compound; symmetry; method; mean atomic volume [Å^3/atom]
TlK₂NaBr₄; Cmmm; MACE-MPA-0 (machine-learned potential); 35
VYB₄; P6/mmm; r2SCAN; 10